{"compound": "(-111)-oriented β-ZrF4 surface", "system": "reaction Zr(hfac)* + F* + Hhfac(g) → Zr(hfac)2* + HF(g) at a top Zr atom (originally bonded to 6 F), cell area 1.80 nm²", "method": "rev-vdW-DF2//r2SCAN+rVV10", "remark": "not checked against measurements", "reaction energy of the ligand uptake step [eV]": 0.18}
{"compound": "a-In–Ga–Zn–O with cation ratio In:Ga:Zn = 5:1:3", "system": "O atom (bonded to 2 In and 2 Zn; 3.17 Å from the defect) at interstitial H (charge -1; as H on metal; nearest metals Zn at 1.7 Å, In at 1.9 Å, In at 2.9 Å, Zn at 3.1 Å and In at 3.5 Å)", "method": "DFT-r2SCAN", "remark": "such values missed their lab check; a learned potential made the glass; usually not the lowest form at this charge; includes a lasting rearrangement of the glass", "NQCC C_Q for ¹⁷O [MHz]": 2.25, "electric field gradient asymmetry parameter": 0.17}
{"compound": "SiH2I adsorbed on Si-terminated t-WSi2(112)", "method": "RPBE//rev-vdW-DF2", "remark": "the same calculation in rev-vdW-DF2 missed its lab check; some starts fell apart, so it may be short-lived", "ΔE_f (vs. SiH4(g), HI(g), H2(g)) [eV]": -1.16}
{"compound": "w-AlN", "system": "O incorporated on the N sublattice paired with a N monovacancy (O_N–V_N), charge +1, spin 1/2, about Cs symmetry, nucleus: Al with 3 N at 1.87 to 1.90 Å, 3.1 Å from the atom with the most spin, mean of 2 alike", "method": "r2SCAN on HSE06 geometries", "remark": "the isotropic part lacks core polarization", "a_iso(²⁷Al) [MHz]": 154, "axial part b of the aluminum-27 hyperfine interaction (A∥ = A_iso + 2b) [MHz]": 13.1}
{"compound": "SiH2(NiPr2) + H⁻ channel of DEA to gaseous SiH3(NiPr2)", "method": "ωB97M-V//ωB97X-D3(BJ)", "remark": "not checked against measurements", "thermochemical onset at 0 K [eV]": 3.03}
{"compound": "two-atom system of uncharged N and Cr in free space", "system": "best candidate found for the electronic ground state", "method": "scalar-relativistic r2SCAN", "energy of the next electron configuration found above the lowest at 0.15 Å separation [eV]": 0.94, "energy of the next electron configuration found above the lowest at 0.2 Å separation [eV]": 0.79, "energy of the next electron configuration found above the lowest at 0.25 Å separation [eV]": 0.88, "energy of the next electron configuration found above the lowest at 0.4 Å separation [eV]": 1, "energy of the next electron configuration found above the lowest at 0.45 Å separation [eV]": 0.94, "energy of the next electron configuration found above the lowest at 0.5 Å separation [eV]": 0.91}
{"compound": "amorphous SiO2 with 4.1 OH per nm²", "system": "reaction O-H* + PH2(tBu) → O-PH(tBu)* + H2 (PH2(tBu) = (tert-butyl)phosphine), 1.45 nm² cell", "method": "r2SCAN+rVV10", "remark": "one patch of a glass that a learned potential made; the slab has a lower form", "Bader atomic charge of the O atom taking part in the reaction, at the transition state [e]": -1.44, "Bader atomic charge of the P atom taking part in the reaction, at the transition state [e]": 1.40}
{"compound": "clean molybdenum (110) surface", "system": "ordered monolayer of the thiol C2H6S (R-SH → RS* + ½ H2, R = ethyl)", "method": "r2SCAN+rVV10 on rev-vdW-DF2 geometries", "remark": "this kind of calculation missed its lab check", "grafting density giving the lowest per-molecule energy (of 3.58, 4.09 and 4.77) [molecules/nm²]": 3.58}
{"compound": "reaction Ir(acac)(CO)2* → Ir(acac)(CO)* + CO* on Ir(111) precovered with 7.4 O per nm²", "system": "1.61 nm² cell, acac: acetylacetonate", "method": "rev-vdW-DF2", "remark": "this method missed its lab check on clean surfaces' barriers", "apparent activation energy relative to the gas-phase reactant [eV]": -1.29, "change in transition-state energy from the clean surface, with both energies relative to the gas [eV]": 1.28}
{"compound": "CH(ads) on CoSi2(111) with Si termination", "method": "RPBE//rev-vdW-DF2", "remark": "the same calculation in rev-vdW-DF2 missed its lab check", "formation energy (reference species: CH4(g), H2(g)) [eV]": 2.31}
{"compound": "orthorhombic Ba2 Na1 O1", "space_group": "Cmme", "system": "r2SCAN cell and atomic positions, with b > c > a", "method": "HSE06 + Boltzmann transport with a constant mean free path", "remark": "not checked against measurements; without dispersion, so weakly bound layers or chains may lie too far apart", "three-axis-averaged transverse orbital Δρ/ρ(0) at Bℓ = 100 T nm (ℓ the mean free path) [%]": 2.0, "three-axis-averaged transverse orbital Δρ/ρ(0) at Bℓ = 1000 T nm (ℓ the mean free path) [%]": 49, "longitudinal orbital MR (three-axis average, field × mean free path = 100 T nm) [%]": 0.85, "longitudinal orbital MR (three-axis average, field × mean free path = 1000 T nm) [%]": 18}
{"compound": "surface reaction Al(CH3CH(CH2)CH3)Cl(ads) → Al(CH3CH(CH2)CH3)(ads) + Cl(ads) on NiAl(110) with Al/Ni termination", "method": "RPBE//rev-vdW-DF2", "remark": "this method puts whole depositions too far uphill", "ΔE_rxn (species adsorbed separately) [eV]": 0.43}
{"compound": "Si44N62H26 model of a-SiN:H with 20% hydrogen content", "system": "reaction Si-H + HBr → Si-Br + H2 of one molecule with one Si-H bond, at one 1.48 Å bond picked for a low product, with the attacked Si bonded to 1 H and 3 N, and the leaving H to 1 Si, with the molecule beside it, before it reacts", "method": "r2SCAN+rVV10", "remark": "the glass is a bond-switching model", "distance of the departing hydrogen atom from the attacked silicon atom [Å]": 1.48, "distance between the attacked Si and the Br of the molecule [Å]": 4.45, "distance d(Br–H) between the molecule's Br and the H being transferred [Å]": 1.48, "separation between the leaving and transferred hydrogen atoms [Å]": 4.31}
{"compound": "transition state of the gas-phase reaction Hf(MeCp)2(CH3)2 + HOSiH2OSiH2OH → Hf(OSiH2OSiH2OH)(MeCp)(CH3)2 + MeCpH", "system": "singlet path, step 1 of 2; path: direct proton transfer from the second OH; second reactant: a molecular model of a pair of neighbouring silanols; surface modeled: silica; MeCpH: 1-methylcyclopentadiene", "method": "ωB97X-D3(BJ)", "magnitude of ν_imag [cm^-1]": 1064, "internuclear distance R(Hf–O) of the additional bond between the two reactant fragments [Å]": 2.16, "Hf-O Mayer bond order (extra bond between the reactants)": 0.53, "sum of Hirshfeld atomic charges Σq over the fragment from reactant 1 [e]": -0.02}
{"compound": "pristine Cu(111)", "system": "reaction pyridine → C5H4N* + H* (by C-H scission), supercell area of 0.88 nm²", "method": "RPBE//r2SCAN+rVV10", "remark": "not checked against measurements", "ΔE_r for forming the adsorbed products from the non-interacting reactants [eV]": 0.78}
{"compound": "gaseous CoCp(C2H4)", "system": "name: (cyclopentadienyl)(ethylene)cobalt", "method": "ωB97X-D3(BJ)", "Co partial atomic charge (Hirshfeld) [e]": 0.20, "Hirshfeld partial charge on the cyclopentadienyl (Cp) ligand [e]": -0.16, "ethylene ligand charge (Hirshfeld) [e]": -0.04, "Hirshfeld spin population on the Co atom": 1.96, "integrated spin density on the cyclopentadienyl moiety (Hirshfeld partitioning)": 0.13, "Hirshfeld spin population on the ethylene ligand": -0.09}
{"compound": "amorphous HfO2 with 6.7 OH per nm²", "system": "reaction O-H* + HfI4 → O-HfI3* + HI at a full inhibitor layer of aniline (bound by aniline + OH* → C6H6N* + H2O; 4.2 per nm²), 1.19 nm² cell", "method": "r2SCAN+rVV10", "remark": "not checked against measurements; one patch of a glass that a learned potential made; other bonds change too", "ΔE_r for forming the adsorbed products from the non-interacting reactants [eV]": 0.96, "reaction energy to the fully separated products, referenced to the separated reactants [eV]": 0.05}
{"compound": "reactant complex of the gas-phase abstraction Ni(acac)2 + H → Ni(CH3C(O)CHC(CH2)O)(acac) + H2", "system": "quartet; acac: acetylacetonate", "method": "ωB97X-D3(BJ)", "sum of Hirshfeld atomic charges Σq over the fragment from reactant 1 [e]": -0.02, "summed atomic spin populations Σρ_spin of the reactant 1 fragment": 2.04}
{"compound": "adsorbed AlCl on hydroxylated alpha-Al2O3(0001), 15.3 bridging OH/nm²", "system": "associative (non-dissociative) adsorption at 0.73 nm⁻²", "method": "r2SCAN+rVV10", "remark": "partly dissociated, with a bond stretched by over 18%", "net charge of the adsorbed species by Bader partitioning [e]": 0.12, "vacuum-level change caused by the adsorbate [eV]": 1.52}
{"compound": "Pt/Ru(2 ML)/Pt(111) with the overlayer pseudomorphic, single adatom", "method": "RPBE", "remark": "the same calculation in r2SCAN+rVV10 missed its lab check on metal adatoms; the added element's arrangement is assumed", "energy change on adsorbing an isolated atom on the surface (negative if bound) [eV]": -4.723}
{"compound": "gas-phase dissociation CF3OH⁻ (in loosely held pieces) → CF3 + OH⁻", "system": "parent molecule: trifluoromethanol", "method": "ωB97M-V//ωB97X-D3(BJ)", "remark": "not checked against measurements", "0 K dissociation energy [eV]": 3.80}
{"compound": "two-atom system of uncharged Li and Au in free space", "system": "lowest electronic state found, unrestricted calculation", "method": "scalar-relativistic r2SCAN", "expectation value of S² at a separation of 1.5 Å": 0.00, "expectation value of S² at a separation of 1.6 Å": 0.00, "expectation value of S² at a separation of 1.8 Å": 0.00}
{"compound": "RuAl", "space_group": "Pm-3m", "system": "Li migration by the vacancy mechanism, on Ru's site, paired with a vacancy of Ru, rich limits set by the pure elements or spontaneous vacancies, ignoring other compounds", "method": "RPBE on r2SCAN geometries", "remark": "the same calculation in r2SCAN missed its lab check; an upper bound; diffusion in real samples may be far faster", "diffusion activation energy at the equilibrium vacancy concentration under Ru-rich conditions [eV]": 3.54, "diffusion activation energy at the equilibrium vacancy concentration under Al-rich conditions [eV]": 2.27}
{"compound": "amorphous indium-zinc oxide (1:5 In:Zn)", "system": "Zn atom (bonded to 4 O; 3.57 Å from the defect) at interstitial H (charge +1; as a hydroxyl; nearest metals Zn at 2.4 Å, Zn at 2.5 Å, Zn at 2.6 Å, Zn at 2.6 Å and Zn at 2.7 Å)", "method": "DFT-r2SCAN", "remark": "not checked against measurements; a learned potential made the glass; includes a lasting rearrangement of the glass; without the cell's charged background, about 0.2 eV higher per unit of positive charge; with the core hole its sign may differ", "initial-state Zn 1s core-level binding energy shift relative to the Zn average in the defect-free film [eV]": -0.23, "initial-state Zn 1s core-level binding energy shift relative to the same atom in the defect-free structure [eV]": -0.03}
{"compound": "the reaction Mo(NH3)(Cp)* → Mo(NH2)(Cp)* + H* on Mo/N-terminated β-Mo2N(001)", "method": "harmonic transition-state theory on r2SCAN+rVV10//rev-vdW-DF2", "remark": "the same calculation in rev-vdW-DF2 missed its lab check on barriers", "log10(k_f/s⁻¹) at 200 °C": 12.3, "log10(k_f/s⁻¹) at 300 °C": 12.3, "log10(k_f/s⁻¹) at 400 °C": 12.4, "base-10 logarithm of the per-site reverse rate constant in s⁻¹ at 300 °C and unit coverages": -1.3}
{"compound": "In2O3 (Ia-3) at a substitutional Tl doping level of 1.9×10²¹/cm³ (6.25% of In positions)", "system": "uncharged dopants in a regular array, each next to 6 oxygen atoms, r2SCAN lattice as before doping, point symmetry 2 at the dopant, SOC ignored", "method": "HSE06 on r2SCAN geometries", "remark": "not checked against measurements; another form is close in energy, and other methods may prefer it", "mean energy of the Tl s level in the conduction band (above the valence band edge) [eV]": 5.40, "bottom of the Tl s level in the conduction band (above the valence band edge) [eV]": 5.39, "top of the Tl s level in the conduction band (above the valence band edge) [eV]": 5.41, "filling of the Tl s level in the conduction band [%]": 0.0, "share on Tl of the Tl s level in the conduction band [%]": 35}
{"compound": "surface step H2O* + I* → HI* + OH* on the Al/Rh-terminated (110) face of RhAl", "method": "harmonic transition-state theory on optB88-vdW//rev-vdW-DF2", "remark": "the same calculation in rev-vdW-DF2 missed its lab check on barriers", "common logarithm of the rate constant of the forward reaction in s⁻¹ per site, at 200 °C and unit coverages": 0.7, "common logarithm of the rate constant of the forward reaction in s⁻¹ per site, at 300 °C and unit coverages": 2.7, "common logarithm of the rate constant of the forward reaction in s⁻¹ per site, at 400 °C and unit coverages": 4.2, "base-10 logarithm of the per-site reverse rate constant in s⁻¹ at 300 °C and unit coverages": 12.0}
{"compound": "interstitial H near the strained-Si0.75Ge0.25/Si(001) interface (pseudomorphic)", "system": "interface 1, 4.1 Å into the Si0.75Ge0.25, charge-dependent bonding: 1 Ge + 1 Si (q = +1), 1 Si (q = -1)", "method": "DFT-HSE06", "remark": "one site in one model; a metastable level; this method missed its lab check", "0/-1 CTL with respect to the VBM of Si [eV]": 0.52, "CTL (0/-1) depth below the Si CBM [eV]": 0.61}
{"compound": "acetic acid adsorbed on bare TiN(111), ending in Ti", "system": "associative (non-dissociative) adsorption at 1.08 nm⁻²", "method": "r2SCAN+rVV10", "remark": "this method missed its lab check; the slab's magnetism is unchecked; the slab's magnetism is probably much exaggerated; at best metastable, as a reacted form is lower in r2SCAN+rVV10", "ΔE_ads (negative means binding) [eV]": -3.15}
{"compound": "amorphous InGaZnO4", "system": "H atom (neighbours Zn at 1.82 Å (which has 4 O), In at 1.84 Å (4 O); nearest O at 2.50 and 2.54 Å) at an O vacancy holding two H (charge 0; as two H on metals; the missing O was bonded to 2 In, 1 Ga and 1 Zn; nearest metals In at 2.1 Å, Zn at 2.2 Å, Ga at 2.3 Å, In at 2.6 Å and Zn at 3.0 Å)", "method": "DFT-r2SCAN", "remark": "such values missed their lab check, which had only other elements; a learned potential made the glass; the sign means little, as η is near 1", "C_Q (e²qQ/h) of ²H [MHz]": 0.036, "electric field gradient asymmetry parameter": 0.89}
{"compound": "reaction HCOOH* + Cl* → HCOO* + HCl* on the Co(0001) surface", "method": "RPBE//rev-vdW-DF2", "remark": "the top lies below the separated reactants or products", "activation energy E_a (reference: reactants adsorbed separately) [eV]": 0.86}
{"compound": "GaAs", "space_group": "P63mc", "system": "I2 stacking fault on (0001), repeated every 53 Å", "method": "TASK on r2SCAN geometries", "remark": "not checked against measurements; a shift away from the gap comes only from the repetition", "computed band gap reduction [eV]": 0.000, "valence-band offset relative to the perfect crystal (positive when the edge is higher) [eV]": -0.008, "conduction band offset relative to the perfect crystal (positive upward) [eV]": -0.007}